First-principles data

Task: estimate the HSE06+D3(BJ) result for an O dangling bond (backed by two Al) with Cl in place of the O near the interface of amorphous Al2O3 on monolayer WSe2 (1.3 Å deep in a-Al2O3, measured from interface 1) (remark: one site in one model; the defect moves or rebonds away from this site; includes a wider rearrangement of the stack; not checked against measurements).
Answer: passivation reaction energy (negative if exothermic) exchanging atoms with Cl2 molecules and O2 molecules (Fermi level at mid-gap of monolayer WSe2) 1.45 eV